Relaxed structures from a DFT study of O on P's site at the P core of the 90° Shockley partial in InP (F-43m)

They can include metastable forms and reference structures, such as a clean host or a free molecule. Learned potentials proposed many of the starting structures, and made any amorphous part.

The defect in the dipole's cell (In288OP287, charge +1), relaxed in r2SCAN:
576
Lattice="20.4103 -20.5032 0.021 22.9027 20.5032 -0.0398 0 0 16.707" pbc="T T T"
P 16.268 -14.103 0.013
P 11.42 -10.677 0.019
P 21.135 -7.266 0.002
P 28.303 -7.262 0.002
In 8.953 -6.368 0.015
In 23.545 -6.403 -0.001
In 30.7 -6.426 0.027
P 30.786 -3.854 0.016
P 37.695 -3.923 0.016
P 8.854 -3.814 0.015
P 23.697 -3.84 -0.006
In 3.966 -2.979 0.008
In 18.931 -2.989 -0.004
In 1.11 0.425 0.009
In 8.185 0.406 0.036
In 32.103 3.638 -0.007
In 39.305 3.847 -0.011
In 17.375 3.902 -0.007
In 24.494 3.862 -0.018
P 17.439 6.446 0.002
P 24.597 6.417 -0.016
In 19.828 7.283 -0.009
In 27.01 7.272 -0.009
In 34.314 7.252 -0.006
P 12.644 9.796 -0.015
P 19.839 9.834 0.002
P 27.054 9.828 -0.015
In 15.038 10.63 0.031
In 22.233 10.693 -0.014
In 29.473 10.682 0.002
P 29.443 13.242 -0.018
P 22.183 13.25 -0.014
In 17.39 14.029 0.001
In 24.587 14.105 -0.023
P 24.456 16.66 -0.035
In 19.649 17.481 -0.018
P 3.533 -0.442 0.069
P 36.897 2.902 0.062
P 15.003 13.183 0.091
In 14.545 0.595 0.195
In 33.189 -3.084 0.306
P 33.95 -0.619 0.958
In 12.054 0.597 1.462
P 36.023 -0.634 1.787
P 12.756 -3.723 1.928
In 12.675 -6.301 2.028
P 30.062 -0.498 2.006
In 25.39 0.446 1.987
P 11.422 3.04 2.013
P 25.764 2.99 2.03
In 28.24 3.81 2.011
In 6.752 3.895 2.033
In 13.783 3.943 2.045
P 28.263 6.376 2.046
In 9.061 7.28 2.029
P 17.626 -17.513 2.109
In 20.039 -16.65 2.104
P 19.907 -14.097 2.094
P 27.078 -14.061 2.067
In 15.035 -13.266 2.107
In 22.316 -13.243 2.092
P 15.038 -10.69 2.096
P 22.282 -10.686 2.088
P 29.445 -10.68 2.077
In 31.854 -9.9 2.088
In 10.217 -9.769 2.111
In 17.467 -9.824 2.098
In 24.682 -9.824 2.089
P 31.841 -7.358 2.095
P 17.519 -7.259 2.1
P 24.719 -7.268 2.086
P 10.233 -7.185 2.099
In 19.946 -6.405 2.093
In 27.118 -6.426 2.087
P 27.228 -3.865 2.078
P 5.224 -3.819 2.106
P 20.102 -3.844 2.095
In 36.519 -3.152 2.127
In 22.526 -2.969 2.078
In 29.622 -3.039 2.102
In 7.648 -2.914 2.141
In 15.283 -2.929 2.058
P 15.907 -0.442 2.115
P 22.953 -0.427 2.054
In 4.784 0.431 2.134
In 18.28 0.425 2.105
In 40.858 0.444 2.061
P 4.387 2.976 2.074
P 18.509 2.983 2.079
In 35.58 3.713 2.136
In 20.901 3.853 2.076
P 35.514 6.309 2.069
P 21.003 6.41 2.08
P 13.836 6.478 2.08
In 30.708 7.174 2.07
In 16.24 7.266 2.09
In 23.4 7.281 2.074
P 16.24 9.813 2.115
P 23.435 9.839 2.076
P 30.723 9.77 2.062
In 18.631 10.663 2.091
In 25.843 10.7 2.071
P 18.583 13.217 2.098
P 25.813 13.259 2.068
In 20.971 14.081 2.079
In 28.229 14.126 2.072
P 20.842 16.637 2.071
In 23.229 17.508 2.055
P 22.847 20.054 2.056
In 34.222 -6.542 2.229
P 7.237 -0.377 2.254
P 33.086 2.844 2.251
P 34.166 -4.001 2.426
In 32.36 0.392 2.701
P 12.319 -0.419 3.853
In 28.831 0.42 4.033
In 37.1 0.424 4.026
In 11.647 -2.884 4.087
P 26.448 -0.442 4.126
P 39.571 -0.443 4.076
P 14.92 2.974 4.117
P 22.108 2.988 4.149
P 7.87 3.104 4.145
In 10.262 3.938 4.113
In 24.53 3.853 4.121
P 24.625 6.416 4.145
P 10.252 6.481 4.12
In 27.043 7.274 4.134
P 27.085 9.841 4.145
In 29.511 10.71 4.141
P 29.516 13.295 4.144
P 24.44 16.648 4.147
In 19.643 17.52 4.147
P 21.225 -17.521 4.193
In 23.628 -16.662 4.189
P 16.281 -14.104 4.187
P 23.502 -14.108 4.181
In 25.898 -13.254 4.173
In 18.703 -13.245 4.183
P 11.425 -10.68 4.192
P 18.678 -10.687 4.18
P 25.85 -10.701 4.175
In 28.247 -9.876 4.17
In 13.839 -9.763 4.172
In 21.093 -9.832 4.178
P 21.14 -7.273 4.175
P 28.246 -7.333 4.176
P 13.864 -7.182 4.151
In 30.657 -6.597 4.191
In 16.316 -6.363 4.183
In 23.544 -6.405 4.172
In 9.032 -6.238 4.188
P 30.64 -4.071 4.174
P 37.708 -3.909 4.226
P 16.436 -3.8 4.189
P 23.686 -3.848 4.166
P 9.068 -3.634 4.198
In 3.941 -2.989 4.184
In 18.903 -2.964 4.177
In 26.089 -2.989 4.162
P 3.541 -0.448 4.179
P 19.367 -0.432 4.232
In 1.139 0.432 4.161
In 14.715 0.401 4.191
In 21.796 0.437 4.171
P 29.372 2.94 4.158
P 36.872 2.967 4.199
In 17.307 3.832 4.157
In 39.307 3.842 4.154
P 31.892 6.345 4.213
P 17.403 6.392 4.177
In 34.321 7.24 4.158
In 12.649 7.288 4.169
In 19.797 7.251 4.165
P 12.637 9.83 4.176
P 19.824 9.807 4.175
In 15.045 10.615 4.214
In 22.218 10.677 4.164
P 22.174 13.233 4.166
In 17.394 14.037 4.197
In 24.575 14.094 4.154
In 31.853 3.774 4.293
P 15.023 13.157 4.272
In 8.359 0.587 4.383
In 32.927 -3.138 4.51
P 32.25 -0.648 5.161
In 10.846 0.588 5.653
P 30.165 -0.635 5.956
In 29.577 -3.132 6.246
P 36.124 -0.505 6.165
In 40.826 0.43 6.164
In 25.361 0.457 6.241
P 11.43 3.039 6.176
P 18.486 2.979 6.246
P 25.693 3.002 6.235
In 20.891 3.841 6.228
In 13.82 3.858 6.222
In 28.124 3.858 6.206
P 13.831 6.417 6.239
P 20.999 6.401 6.247
P 28.233 6.415 6.237
In 9.062 7.274 6.222
In 23.4 7.267 6.229
P 23.434 9.826 6.245
P 30.705 9.841 6.25
In 25.843 10.683 6.231
P 25.805 13.241 6.236
In 28.219 14.104 6.222
P 20.837 16.65 6.237
In 23.226 17.52 6.233
P 22.853 20.07 6.203
P 17.603 -17.521 6.287
In 20.023 -16.662 6.282
P 19.902 -14.106 6.275
P 27.076 -14.067 6.277
In 22.312 -13.253 6.272
In 15.079 -13.216 6.272
P 15.056 -10.653 6.257
P 22.276 -10.694 6.269
P 29.446 -10.681 6.262
In 31.849 -9.879 6.291
In 10.22 -9.759 6.273
In 17.484 -9.811 6.266
In 24.675 -9.833 6.261
P 17.532 -7.254 6.257
P 24.704 -7.278 6.264
P 31.843 -7.336 6.303
P 10.234 -7.177 6.275
In 27.105 -6.456 6.267
In 19.956 -6.404 6.262
In 12.676 -6.295 6.263
P 27.187 -3.9 6.263
P 5.205 -3.847 6.26
P 20.108 -3.848 6.255
P 12.745 -3.714 6.269
In 36.509 -3.055 6.295
In 22.53 -2.978 6.257
In 7.617 -2.921 6.265
In 15.252 -2.91 6.3
P 6.993 -0.435 6.319
P 22.958 -0.439 6.259
In 4.624 0.424 6.303
In 18.121 0.433 6.303
P 4.374 2.981 6.267
In 6.751 3.885 6.262
In 35.646 3.853 6.306
P 35.561 6.409 6.253
In 16.225 7.247 6.269
In 30.659 7.273 6.265
P 16.237 9.798 6.301
In 18.631 10.645 6.266
P 18.593 13.197 6.274
In 20.972 14.09 6.252
In 34.234 -6.531 6.379
P 15.661 -0.374 6.415
P 33.228 2.933 6.396
P 34.19 -3.983 6.511
In 33.848 0.461 6.844
P 10.576 -0.435 8.03
In 29.125 0.434 8.186
In 37.363 0.402 8.195
In 25.89 -13.204 8.35
In 28.274 -9.822 8.348
P 13.897 -7.228 8.328
P 16.486 -3.841 8.345
In 18.93 -2.986 8.349
In 26.101 -2.966 8.345
In 11.275 -2.901 8.261
P 19.363 -0.452 8.342
P 39.746 -0.456 8.294
P 26.646 -0.435 8.258
In 21.763 0.438 8.322
P 7.931 2.982 8.326
P 22.058 2.988 8.329
P 29.381 2.979 8.281
P 15.004 3.108 8.333
In 10.291 3.895 8.277
In 17.38 3.901 8.343
In 24.463 3.87 8.304
In 39.291 3.852 8.345
P 10.251 6.443 8.303
P 24.591 6.422 8.329
In 12.652 7.252 8.327
In 19.832 7.281 8.342
In 27.002 7.279 8.316
In 34.304 7.268 8.329
P 12.644 9.797 8.344
P 27.05 9.835 8.33
In 22.237 10.691 8.337
In 29.461 10.709 8.324
P 22.185 13.249 8.34
P 29.441 13.263 8.326
In 24.59 14.103 8.328
P 24.457 16.659 8.32
In 19.642 17.49 8.333
P 21.204 -17.524 8.378
In 23.606 -16.661 8.373
P 16.28 -14.093 8.364
P 23.504 -14.101 8.363
In 18.704 -13.238 8.364
P 11.419 -10.66 8.37
P 18.675 -10.678 8.36
P 25.869 -10.654 8.352
In 13.849 -9.794 8.35
In 21.091 -9.824 8.358
P 21.138 -7.264 8.357
P 28.302 -7.265 8.357
In 8.957 -6.362 8.366
In 16.338 -6.394 8.35
In 23.547 -6.402 8.355
In 30.701 -6.433 8.379
P 30.784 -3.863 8.367
P 37.696 -3.932 8.369
P 8.856 -3.81 8.369
P 23.696 -3.839 8.35
In 3.967 -2.982 8.36
P 3.532 -0.444 8.425
In 1.107 0.425 8.366
In 8.186 0.407 8.391
P 36.869 2.936 8.38
In 31.854 3.79 8.386
P 17.441 6.445 8.355
P 31.879 6.369 8.358
P 19.842 9.833 8.357
In 15.037 10.63 8.39
In 17.392 14.022 8.358
In 14.547 0.595 8.549
P 15.003 13.182 8.455
In 33.183 -3.079 8.666
P 33.933 -0.597 9.291
In 12.056 0.598 9.817
P 36.008 -0.628 10.121
P 12.757 -3.719 10.283
In 25.376 0.435 10.333
In 28.076 3.844 10.34
P 27.08 -14.058 10.422
In 15.041 -13.258 10.45
In 22.312 -13.246 10.45
P 15.036 -10.684 10.447
P 22.281 -10.688 10.445
P 29.447 -10.674 10.433
In 31.856 -9.89 10.446
In 17.466 -9.823 10.449
In 24.682 -9.824 10.444
P 24.72 -7.267 10.442
In 19.944 -6.406 10.447
In 27.12 -6.424 10.441
In 12.678 -6.295 10.385
P 27.23 -3.862 10.433
In 22.52 -2.972 10.432
In 15.283 -2.928 10.413
P 30.065 -0.499 10.355
P 22.941 -0.43 10.407
In 40.842 0.445 10.409
P 4.39 2.976 10.43
P 11.426 3.041 10.367
P 18.508 2.982 10.434
P 25.66 2.989 10.389
In 6.754 3.897 10.388
In 13.788 3.943 10.399
In 20.899 3.854 10.432
P 35.509 6.334 10.407
P 21.004 6.41 10.434
P 28.224 6.406 10.402
P 13.839 6.478 10.434
In 9.063 7.284 10.385
In 16.244 7.264 10.444
In 23.4 7.28 10.425
In 30.631 7.32 10.393
P 23.437 9.838 10.429
P 30.697 9.872 10.422
In 18.634 10.664 10.448
In 25.844 10.702 10.423
P 25.814 13.26 10.422
In 20.972 14.084 10.432
In 28.229 14.129 10.426
P 20.837 16.64 10.423
In 23.225 17.51 10.409
P 22.835 20.056 10.41
P 17.586 -17.512 10.481
In 20.011 -16.654 10.468
P 19.901 -14.1 10.454
In 10.225 -9.755 10.464
P 17.517 -7.259 10.454
P 31.844 -7.346 10.455
P 10.236 -7.174 10.456
P 5.225 -3.816 10.461
P 20.098 -3.846 10.45
In 36.516 -3.145 10.47
In 29.625 -3.044 10.451
In 7.649 -2.913 10.496
P 15.907 -0.441 10.471
In 4.784 0.429 10.488
In 18.28 0.425 10.459
In 35.562 3.755 10.463
P 16.244 9.811 10.47
P 18.584 13.218 10.458
In 34.222 -6.523 10.588
P 7.238 -0.376 10.609
P 33.027 2.887 10.563
P 34.162 -3.976 10.795
In 32.345 0.425 11.042
P 12.32 -0.418 12.209
In 31.501 4.035 12.171
In 11.648 -2.883 12.443
P 39.556 -0.439 12.427
In 28.823 0.39 12.374
In 37.077 0.417 12.367
P 21.223 -17.521 12.543
In 23.627 -16.659 12.541
P 16.252 -14.124 12.539
P 23.505 -14.105 12.536
In 18.683 -13.26 12.54
In 25.902 -13.245 12.528
P 11.42 -10.689 12.55
P 18.667 -10.7 12.533
P 25.86 -10.69 12.529
In 28.257 -9.856 12.524
In 13.837 -9.772 12.53
In 21.083 -9.839 12.533
P 21.136 -7.279 12.529
P 28.266 -7.307 12.53
P 13.861 -7.19 12.507
In 30.677 -6.552 12.549
In 16.313 -6.369 12.539
In 23.541 -6.409 12.527
In 9.033 -6.235 12.548
P 30.682 -4.011 12.533
P 23.684 -3.851 12.52
P 16.433 -3.806 12.545
In 3.941 -2.99 12.54
In 18.899 -2.968 12.533
In 26.087 -2.993 12.517
P 3.538 -0.448 12.532
P 26.435 -0.441 12.477
In 1.136 0.432 12.511
In 14.717 0.401 12.547
In 21.791 0.434 12.529
P 14.923 2.974 12.473
P 22.089 2.986 12.516
P 29.238 2.953 12.483
P 7.874 3.106 12.497
In 17.311 3.831 12.514
In 39.228 3.82 12.525
In 10.265 3.94 12.465
In 24.501 3.86 12.508
P 17.406 6.391 12.532
P 24.613 6.42 12.508
P 10.255 6.484 12.473
P 31.847 6.476 12.541
In 19.8 7.25 12.522
In 34.336 7.233 12.504
In 12.651 7.291 12.521
In 27.023 7.288 12.499
P 12.639 9.833 12.529
P 19.827 9.806 12.53
P 27.078 9.852 12.509
In 22.221 10.676 12.519
In 29.495 10.737 12.527
P 22.176 13.233 12.518
P 29.511 13.315 12.511
In 24.577 14.093 12.509
P 24.439 16.647 12.499
In 19.636 17.522 12.499
P 37.696 -3.89 12.582
P 9.069 -3.631 12.554
P 19.363 -0.436 12.588
P 36.747 2.948 12.58
In 15.048 10.618 12.565
P 15.026 13.161 12.623
In 17.392 14.052 12.553
In 8.36 0.588 12.737
In 32.959 -3.037 12.886
P 32.281 -0.479 13.582
In 10.846 0.589 14.007
P 30.175 -0.585 14.321
P 36.104 -0.461 14.532
In 40.823 0.427 14.512
P 11.43 3.039 14.529
P 17.589 -17.526 14.629
In 20.014 -16.665 14.626
P 19.896 -14.108 14.627
P 27.08 -14.064 14.629
In 15.025 -13.289 14.628
In 22.308 -13.253 14.624
P 15.027 -10.709 14.611
P 22.276 -10.694 14.622
P 29.448 -10.675 14.615
In 31.851 -9.871 14.641
In 10.22 -9.768 14.636
In 17.459 -9.842 14.619
In 24.676 -9.829 14.614
P 17.52 -7.278 14.611
P 24.711 -7.273 14.617
P 10.233 -7.185 14.631
In 19.945 -6.416 14.616
In 27.113 -6.443 14.62
In 12.674 -6.302 14.618
P 20.103 -3.858 14.609
P 27.205 -3.884 14.615
P 5.204 -3.846 14.618
P 12.744 -3.719 14.624
In 29.595 -3.098 14.602
In 22.525 -2.983 14.611
In 7.615 -2.921 14.619
P 22.956 -0.442 14.614
In 25.359 0.455 14.603
P 4.379 2.982 14.615
P 18.485 2.977 14.608
P 25.702 3 14.603
In 20.889 3.84 14.6
In 6.754 3.888 14.612
In 13.82 3.859 14.575
In 28.13 3.869 14.617
P 35.481 6.292 14.614
P 13.832 6.417 14.591
P 20.998 6.4 14.607
P 28.222 6.419 14.602
In 16.226 7.247 14.622
In 9.064 7.279 14.574
In 23.398 7.268 14.598
P 23.432 9.826 14.604
P 30.704 9.832 14.619
In 18.631 10.648 14.618
In 25.84 10.684 14.599
P 18.593 13.202 14.625
P 25.803 13.242 14.595
In 20.973 14.09 14.603
In 28.217 14.105 14.593
P 20.836 16.649 14.586
In 23.225 17.52 14.585
P 22.851 20.07 14.553
P 31.845 -7.326 14.657
In 34.235 -6.523 14.724
In 36.505 -3.024 14.658
In 15.25 -2.913 14.655
P 6.992 -0.434 14.67
In 4.624 0.424 14.654
In 18.121 0.431 14.661
In 30.641 7.265 14.673
P 16.239 9.798 14.651
P 15.661 -0.376 14.771
In 35.517 3.714 14.778
P 34.195 -3.97 14.859
In 33.888 0.616 15.329
O 33.604 2.749 15.327
P 10.574 -0.437 16.383
In 11.273 -2.904 16.614
P 26.646 -0.435 16.615
In 29.119 0.435 16.55
In 37.39 0.374 16.565
P 29.531 2.958 16.588
In 10.29 3.895 16.629
P 21.212 -17.524 16.717
In 23.612 -16.66 16.718
P 23.507 -14.1 16.712
In 18.694 -13.242 16.715
In 25.892 -13.203 16.701
P 18.669 -10.683 16.712
P 25.871 -10.652 16.704
In 13.848 -9.808 16.706
In 21.087 -9.827 16.709
In 28.275 -9.819 16.7
P 13.895 -7.239 16.68
In 16.336 -6.4 16.703
P 16.486 -3.847 16.698
In 26.104 -2.966 16.697
P 19.367 -0.454 16.697
P 39.769 -0.466 16.652
In 21.768 0.439 16.681
P 7.93 2.982 16.678
P 22.08 2.988 16.691
P 15.001 3.108 16.688
P 31.939 6.247 16.666
P 10.251 6.443 16.654
In 12.652 7.251 16.678
